Calculated properties

[r2SCAN meta-GGA] C14H14N4O4 (P-1), biaxially strained by +3% in the (100) plane: calculated bandgap energy = 2.0 eV
[r2SCAN meta-GGA] GaCr3C2 (P63/mmc): magnetic moment = 0.8 μB/atom
[DFT (PBE)] FeRb5P2 (P63/mmc): magnetic moment = 0.4 μB/atom
[r²SCAN+rVV10] PtTaSe4 (C2/m): ρ_calc = 8.380 g/cm3, ⟨dNN⟩ = 2.551 Å, cell length a = 13.50 Å, unit cell dimension b = 3.642 Å, c lattice constant = 6.288 Å, β angle of the conventional unit cell = 117.5 °
[DFT (PBEsol)] AlFeU (P-62m): DOS within ~0.2 eV of EF = 1.712 states/eV per atom, spin polarization near the Fermi level = 26.10 %, maximum spin magnetic moment on a single atom = 0.672 μB
[DFT-LDA] Cr2Ti3C2N3 (I4mm), P = 8 GPa: DOS within ~0.2 eV of EF = 0.514 states/eV per atom, spin polarization near the Fermi level = 8.29 %, maximum spin magnetic moment on a single atom = 2.054 μB
[r²SCAN+D3(BJ)] Zr2HfSTe5 (Cm), biaxially strained by -1% in the (001) plane: DOS within ~0.2 eV of EF = 0.177 states/eV per atom, strain energy = 1.097 meV/atom, average of the two in-plane principal stresses (tension taken as positive) = -0.539 GPa
[HSE06 hybrid DFT] Mo5Ti2 (R-3m) (remark: doubtful: it includes the strain energy of another functional's geometry): formation energy = -0.1 eV per atom
[rev-vdW-DF2] C12H12Cl4AgN2 (P-1), keeping the C12H12Cl4CuN2 lattice (remark: doubtful: a missing or small moment may come from starting with too little spin, or none): DOS within ~0.4 eV of EF = 0.085 states/eV per atom
[r2SCAN meta-GGA] Y6CP2S3 (C2/m), +4.5% shear strain between [100] and [010]: DOS within ~0.4 eV of EF = 0.250 states/eV per atom, strain energy = 7.473 meV/atom, shear stress = 2.514 GPa
[DFT (PBEsol)] SnGaFeZr6 (P-6): DOS within ~0.2 eV of EF = 1.115 states/eV per atom
[DFT (PBEsol)] Ta5Ni (P4/mmm): DOS within ~0.2 eV of EF = 1.149 states/eV per atom
[DFT-LDA] AuCoTaMg (P4mm), keeping the MgTaPtAu lattice: DOS within ~0.2 eV of EF = 0.778 states/eV per atom, average vF = 3.175 10⁵ m/s
[HSE06 hybrid DFT] ordered Cd0.625Mg0.375S0.875Te0.125 (Cm): volume = 25 Å3/atom
[HSE06 hybrid DFT] Al2TeO6 (P-31m), +1.5% biaxial strain in the (11-20) plane: cell length a = 4.794 Å, c lattice constant = 4.290 Å, ρ_calc = 5.465 g/cm3, ⟨dNN⟩ = 1.890 Å, shortest Al–neighbor distance in the first coordination shell = 1.880 Å, maximum first-shell Al–neighbour separation r_max = 1.913 Å
[r2SCAN meta-GGA] TaNb11 (Cmmm): K0 = 178 GPa